In5 Pt3 Sn1 (No. 15) by r2SCAN → field gradient Vzz (Sn) -0.99 ×10²¹ V/m², field gradient's asymmetry (Sn) 0.28
Al1 O6 Y3 (No. 148) by r2SCAN → distance to the next valence band 0.02 eV
α-sodium aluminum dioxide by HSE06 → calculated band gap 6.86 eV
Ba2 Pd3 Sb4 Sc1 (No. 115) by r2SCAN+rVV10 → quadrupole coupling size (Sc) 4.86 MHz, highest NQR line (Sc) 1.04 MHz
As2 Eu4 O1 (No. 139) by r2SCAN+rVV10 → site moments (As) -0.13 μB, site moments (O) -0.10 μB
Ce1 Sn1 Zn1 (No. 194) by r2SCAN → field gradient Vzz (Zn) 1.65 ×10²¹ V/m², field gradient's asymmetry (Zn) 0.01, quadrupole coupling size (Zn) 4.87 MHz, highest NQR line (Zn) 1.46 MHz, field gradient Vzz (Sn) -6.92 ×10²¹ V/m², field gradient's asymmetry (Sn) 0.00
NbWMn4 (P-3m1) by r2SCAN → shear modulus 108 GPa, Young's modulus 249 GPa, Poisson ratio 0.16, density 9.82 g/cm³, hydrostatic bulk modulus 121 GPa, universal anisotropy index 0.06
In1 Mg2 Pd4 Sn1 (No. 166) by r2SCAN → absorption of a small sphere in water (400 to 700 nm) 35 μm²/μm³, absorption of a small sphere in water (700 to 1350 nm) 1.5 μm²/μm³
Co1 Fe1 Ga1 Ge1 (No. 216) by r2SCAN → colour CIELAB (L*) 77, colour CIELAB (a*) 4, colour CIELAB (b*) 9, colour CIELAB (C*) 10
C$_5$H$_{10}$N$_2$O$_7$P$_2$ (No. 2) by r2SCAN+rVV10 → energy above hull 211 meV/atom, cohesive energy 4.64 eV/atom, density 1.95 g/cm³
Sc2HfSi2 (P4/mbm) by r2SCAN → electrons per atom (filled shells, Sc 3d) 1.9, band centre from the Fermi level (filled shells, Sc 3d) -1.62 eV, electrons per atom (filled shells, Hf 5d) 3.0, band centre from the Fermi level (filled shells, Hf 5d) -1.53 eV, electrons per atom (filled shells, Si 3p) 3.2, band centre from the Fermi level (filled shells, Si 3p) -2.69 eV
Ba2 O2 Sb3 Sr4 (No. 139) by r2SCAN+rVV10 → unscreened plasma energy of free electrons 1.73 eV, least unscreened plasma energy over polarisations 0.63 eV, lowest plasmon 1.09 eV, width of clear window above plasmon 1.25 eV, sunlight absorbed by an opaque piece 75 %, daylight through a 10 nm film 82 %
P2 Sn2 Sr1 (No. 164) by HSE06 → calculated band gap 0.13 eV
Ba2Ag2CuZnF14 (C2/c) by r2SCAN → bulk over shear modulus 2.79, longitudinal sound speed 4.14 km/s, transverse sound speed 2.04 km/s, mean sound speed 2.29 km/s, Debye temperature 285 K, minimum lattice thermal conductivity 0.80 W/(m K)
CaAu6Ga3 (P1) by r2SCAN → states at Fermi level with spin-orbit coupling 0.31 per eV per atom
C3 Cr4 Ge3 Ti2 (No. 15) by r2SCAN → energy of formation -0.34 eV/atom